Crystal  Space group  Functional  Result
Cs2Pm2HfTe6  C2/m, no. 12  r2SCAN+rVV10 shifted to the HSE06 gap  static index of refraction (electronic only) 2.61; ε_∞ 6.80; 589 nm refractive index 3.27; birefringence Δn at long wavelengths 0.283; optical birefringence at 589 nm 0.858; optical absorption edge at 1 μm⁻¹ (direct transitions only) 2.22 eV
Ba2PdSe  Cmcm, no. 63  r2SCAN+rVV10  calculated electronic band gap 0.00 eV